Calculated properties

Ca(SH)$_{2}$ (space group P$\bar{3}$m1), orbitals: Ca H S / r2SCAN+rVV10 / share of Ca s at the bottom of a free layer's empty states: 5 % / share of Ca d at the bottom of a free layer's empty states: 68 % / share of H s at the bottom of a free layer's empty states: 11 % / share of S s at the bottom of a free layer's empty states: 2 % / share of S p at the bottom of a free layer's empty states: 5 %